First-principles data

At the r2SCAN+D3(BJ) level, S incorporated on the Se sublattice (S_Se) in ordered GaTe₀.₅Se₀.₅ (space group P6₃mc) (1 in 8) shows a unit-cell edge length a of 3.911 angstrom, a c-axis lattice parameter of 16.56 angstrom, a mean distance between the dopant and its 3 nearest neighbours of 2.410 angstrom and a relative change in volume per atom of -0.646 %.
At the PET-OMat-S (machine-learned potential) level, a (010) slab of monoclinic hafnium(IV) oxide (10.3 Å film) shows a surface formation energy of 2.4 J/m^2.
At the GGA-PBEsol level, Au incorporated on the Zn sublattice (Au_Zn) in Mg₂S₃Zn (space group P3̄m1) (1 in 4) (remark: doubtful) shows a total magnetization of the cell of 0.323 Bohr magnetons and a highest spin magnetic moment among all atomic sites of 0.091 Bohr magnetons.
According to PBE+D3(BJ), the (010) surface of Cu2Al5 (space group P-1) (17.0 Å film) has a D(E) averaged from about 0.2 eV below to about 0.2 eV above E_F of 0.410 states/eV per atom.
According to GGA-PBE, the (010) surface of In2O3 (space group Pbcn) (8.4 Å film) has a surface formation energy of 1.2 J/m^2.
According to PBE+D3(BJ), Bi incorporated on the S sublattice (Bi_S) (site 1 of 3) in ordered WSe₁.₂₅S₀.₇₅ (space group Cm) (1 in 6) has a unit-cell edge length a of 26.63 angstrom, a unit-cell edge length b of 3.241 angstrom, a c-axis lattice parameter of 5.602 angstrom, a mean distance between the dopant and its 3 nearest neighbours of 2.870 angstrom and a relative change in volume per atom of 3.558 %.
According to DFT-LDA, a (100) slab of Ga₂Pd₂Sm (space group I4/mmm) (4.1 Å film) has a magnetization M of 1.2 Bohr magnetons per atom.
At the DFT-LDA level, the (110) surface of HfZrZn (space group I4mm) (11.4 Å film) shows a D(E) averaged from about 0.2 eV below to about 0.2 eV above E_F of 1.006 states/eV per atom.
When GaS (P63/mmc) is measured, the ionisation energy is 6.5 eV. At the PBE+D4 level, a 2D sheet of GaS (gallium monosulfide) (space group R3̄m) (2 layers) shows a valence band maximum below the vacuum level of 5.9 eV.
At the r²SCAN level, IrCoNiSi6 (space group Imm2) shows a D(E) averaged from about 0.4 eV below to about 0.4 eV above E_F of 0.234 states/eV per atom.
According to revPBE, LiNaSSe (space group P3m1) has an atomic volume of 23 Å³ per atom.
According to r²SCAN, ordered GaSe₀.₇₅S₀.₂₅ (space group P3m1) (under -2.4% of biaxial strain in the (0001) plane) has a computed widest band gap in the vicinity of the Fermi level of 1.710 eV and a computed energy separation between the highest filled and lowest empty states of 1.710 eV.